Calculated properties

Within r2SCAN+U+rVV10, iron titanium trioxide (FeTiO₃) (space group No. 9) is found to have an E_f of -2.58 eV atom⁻¹. Measurements on FeTiO3 (ilmenite, R-3) find a formation enthalpy of -1236.6 kJ/mol (298.15 K).
Within r2SCAN, Mn₃CuNaSe₄ (space group No. 8) is found to have an E_f of -0.87 eV atom⁻¹.